First-principles data

TiScY2Ge2 [Cm, No. 8] | r²SCAN | bulk modulus: 83 GPa
In3KAs2Se2 [I-4m2, No. 119] | evGW0 | calculated band gap: 1.33 eV
Zn2Hf2GeSi(001) slab [Pmn21, No. 31] | r²SCAN | surface energy: 1.50 J/m2
YNi3 [I-42d] | r²SCAN | formation energy: -0.28 eV/atom
In5As4P [R3m, No. 160] | HSE06 | calculated band gap: 0.50 eV
Rh3Ni2Ta10 [Pnnm, No. 58] | r²SCAN | volume: 16.1 Å³/atom
GaZnSbTe [Pmn21, No. 31], spin-restricted | r2SCAN+rVV10 | formation energy: -0.36 eV/atom
InBaI3 [P21/c, No. 14] | r²SCAN | volume: 44.7 Å³/atom
SnO2 [Pnma] | HSE06 | calculated least direct gap: 3.26 eV | calculated band gap with spin-orbit coupling: 3.27 eV; vs experiment: SnO2 (P42/mnm): band gap = 3.6 eV (bulk); SnO2 (rutile, P42/mnm): band gap = 3.54 eV (298 K, direct)
Pt7Te2 [R32, No. 155] | r2SCAN+D4 | density: 17.54 g/cm³ | energy above competing phases: 163 meV/atom | states at Fermi level: 0.57 per eV per atom
Sc2PtGe6 [Cmmm], (150) surface | r²SCAN | surface energy: 1.05 J/m2
TiTeO5 [P21/c] | r²SCAN | formation energy: -1.94 eV/atom